DFT results

ordered Mg₀.₂₅Zn₀.₇₅Te (Pmn2₁, orthorhombic) | r²SCAN+rVV10 | ΔH_f -0.64 eV/atom
LaAgTiO4 (P4/nmm) | HSEsol | ΔH_f -2.74 eV/atom
V₄Ir₄C₃ (R3̄m, rhombohedral), non-spin-polarized | r2SCAN | ΔH_f -0.39 eV/atom
ordered Mg₀.₅Cd₀.₅Se (Pna2₁, orthorhombic) | HSE06 | ΔH_f -1.09 eV/atom
Mn₂VO₅ (C2/c, monoclinic) | HSE06 | ΔH_f -2.17 eV/atom
Nd₅Se₄ (R3̄m, rhombohedral) | r2SCAN | ΔH_f -1.84 eV/atom
LaNi₃Cu₂ (P6/mmm, hexagonal) | r2SCAN | ΔH_f -0.22 eV/atom; vs measured: formation enthalpy -128.3 kJ/mol (298 K)
LiCu₂As₂ (C2/m, monoclinic) | r2SCAN | ΔH_f -0.25 eV/atom